According to r2SCAN meta-GGA, Nb6Fe7 mu phase has a net magnetic moment μ of 0.00 μ_B/atom. According to r2SCAN+U, Ba3V2O7 (space group I4/mmm) has a net magnetic moment μ of 0.00 μ_B/atom.